compound & space group & method & total (electronic + ionic) dielectric constant \\
\hline
Li$_2$CN$_2$ (dilithium cyanamide) & P6$_3$/mmc & DFT (r2SCAN) & 5.6 \\
BaLu$_2$S$_4$ & P2/m & DFT (r2SCAN) & 13.0 \\
Cu$_2$As$_3$P & Pc & DFT (r2SCAN) & 18.1 \\
NH4Na2I3 & Cm & r²SCAN+rVV10 & 8.9 \\